Q: What does DFT-r2SCAN give for ilmenite-type ZnGeO3 (space group R-3)?
A: The formation enthalpy is -1.76 eV/atom.

Task: estimate the PET-MAD-S 1.6 (machine-learned potential) result for AlB2-type YB2.
Answer: formation enthalpy -0.66 eV/atom

Task: estimate the DFT-PBEsol result for Hf2ZrNbN3 (space group R3m, no. 160).
Answer: formation enthalpy -1.43 eV/atom

Task: estimate the DFT-r2SCAN result for laurionite-type SrHOI.
Answer: formation enthalpy -2.10 eV/atom